We ran rev-vdW-DF2 on N_{i}[0] in Sc5InN6 (space group Pmmm) (48 atoms per supercell) and found that its calculated widest gap near the Fermi level is 0.204 eV and its calculated gap between filled and empty levels is 0.204 eV.

We ran HSE06 on CoNiAg14 (space group Cmmm) (remark: doubtful: it includes the strain energy of another functional's geometry) and found that its energy of mixing from NiAg7 and CoAg7 in the I4/mmm structure is 2.649 meV/atom.

We ran HSE06 on Ta4Cr3WN4 (space group I4mm) and found that its calculated band gap is 0.00 eV.

We ran HSE06 on CaLaCo4Ge4 (space group P4/mmm) and found that its calculated band gap is 0.00 eV.

We ran HISS on a neutral C vacancy in Hf6CN5 (space group R-3) (48-atom cell) and found that its density of states within about 0.4 eV of the Fermi level is 0.198 states/eV per atom.

We ran HSE06 on a (010)-cut slab of Tl4InI5 (thickness ~10 Å, Na replacing the outermost In atoms) and found that its calculated band gap is 2.62 eV.

We ran r2SCAN on Eu substituting for Sr (14-fold site) in Sr5Bi3 (space group P63/mcm) (1 in 20) (remark: doubtful) and found that its net spin moment of the cell is 3.307 μB.

We ran PBEsol on As_{N} in antiperovskite copper palladium nitride (1 of 7 replaced) and found that its substitution energy is 1.23 eV.

We ran r²SCAN+rVV10 on Se_{Si} in ilmenite-type zinc metasilicate (space group R-3) (1 of 14 replaced) and found that its calculated widest gap near the Fermi level is 3.377 eV and its calculated gap between filled and empty levels is 3.377 eV.

We ran r2SCAN on Ni_{Rh} in IrRhCo2 (space group I-4m2) (1 of 9 replaced) (remark: doubtful) and found that its substitution energy is -0.15 eV.

We ran PET-OMat-S (machine-learned potential) on Be3Mn4Si3O12Se (space group P-43n) (remark: not the ground state) and found that its volume is 13.1 Å³ per atom.

When Sr4BiP2 (space group I-42d) is calculated with r²SCAN+rVV10, the density of states within about 0.4 eV of the Fermi level is 0.726 states/eV per atom.

We ran ωB97X on H_{i}[0] in post-perovskite sodium zinc fluoride (30 atoms per supercell) and found that its calculated widest gap near the Fermi level is 7.086 eV and its calculated gap between filled and empty levels is 0.000 eV.

We ran r²SCAN+rVV10 on Li_{Fe}[0] (site 2 of 2) in Li4Fe3CoO8 (space group C2/m) (32 atoms per supercell) and found that its density of states within about 0.4 eV of the Fermi level is 0.261 states/eV per atom, its spin polarisation near the Fermi level is 80.09 %, its net spin moment of the cell is 23 μB and its largest spin moment on one atom is 3.780 μB.

When CaSc2Zn9 (space group C2/m) is calculated with SG4 (remark: doubtful: it includes the strain energy of another functional's geometry), the formation energy is -0.30 eV per atom.

When Pt_{i}[0] in HfPtGe (space group Pnma) (24 atoms per supercell) is calculated with r2SCAN, the largest shift of a host atom is 0.573 Å.

In experiments on undoped MoSe2 (2H, P63/mmc), the band gap is 1.1 eV (bulk, indirect). When Ca_{Mo} in 2H-molybdenum diselenide (5.56% Ca substitution) is calculated with HSE06+D3(BJ) (remark: doubtful: the moment doesn't fit the electron count, so bands are partly filled on this k-mesh), the calculated widest gap near the Fermi level is 0.216 eV, the calculated gap between filled and empty levels is 0.000 eV, the net spin moment of the cell is 1.006 μB and the largest spin moment on one atom is 0.183 μB.

When a (001) film of Cu2Al (about 8 Å thick ({0001} on the underlying hexagonal axes), with In for the outermost Al) is calculated with TM, the calculated band gap is 0.00 eV.

We ran PBEsol on CePd2Al7In (space group Cm) and found that its volume is 18.0 Å³ per atom.

When Si_{Ge}[0] (site 4 of 4) in GeSiC (space group P1) (48 atoms per supercell) is calculated with HSE06, the density of states within about 0.4 eV of the Fermi level is 0.114 states/eV per atom.

When ordered Lu2Sn0.5Ge0.5Te (space group I-4) is calculated with r2SCAN, the hole mass (harmonic mean over directions) is 0.581 m_e.

We ran Stillinger-Weber (force field) on Cd2ZnTe3 (space group Cc) and found that its volume is 32.0 Å³ per atom.

We ran HSE06 on As_{O} (site 3 of 3) in Ba2LaRuO6 (space group P-1) (1 of 18 replaced) (remark: not the ground state) and found that its substitution energy is 5.31 eV.

When Pd6AgBi (space group P4/mmm) is calculated with r2SCAN, the density of states within about 0.4 eV of the Fermi level is 0.717 states/eV per atom.